DFT (r2SCAN) gives a Ga atom (bonded to 4 O; 3.05 Å from the defect) at an O vacancy holding one H (charge +1; as H on metal; the missing O was bonded to 3 Ga; nearest metals Ga at 1.8 Å, Ga at 2.0 Å, Ga at 2.1 Å, Ga at 3.1 Å and Ga at 3.6 Å) in non-crystalline In-Ga oxide of metal composition In:Ga = 1:5 (remark: such values missed their lab check; a learned potential made the glass) a ⁷¹Ga C_Q of -14.7 MHz and an EFG tensor asymmetry of 0.65.